Calculated properties

Formula	Space group	System	Method	Remark	Closest aluminum–silicon distance, charge state +2 [Å]	Al off-site displacement, q = +2 [Å]	Closest aluminum–silicon distance, charge state +1 [Å]	Al off-site displacement, q = +1 [Å]	Closest aluminum–silicon distance, charge state -1 [Å]	Al off-site displacement, q = -1 [Å]
4H-SiC	P63mc	Al on C's site, on the 2b site with 4 Si neighbours at a mean 1.88 Å	DD-RSH-CAM	this charge state isn't settled	2.28	0.01	2.20	0.06	2.18	0.01